Ta-In compound Ta$_{5}$In$_{3}$ [Im-3m]
functional: PET-OMAD-S (machine-learned potential)
remark: doubtful: the cell and its end members may not have kept one structure
mixing energy relative to Ta and In in the Im-3m structure: 275.3 meV per atom

Ta-In compound Ta$_{3}$In$_{5}$ [Im-3m]
functional: DFT (r2SCAN)
remark: doubtful: it includes the strain energy of another functional's geometry
mixing energy relative to Ta and In in the Im-3m structure: 426.0 meV per atom

Ta-In compound TaIn$_{3}$ [P4/mmm]
functional: DFT-PBEsol
remark: doubtful: the cell and its end members may not have kept one structure
mixing energy relative to Ta and In in the Im-3m structure: 247.6 meV per atom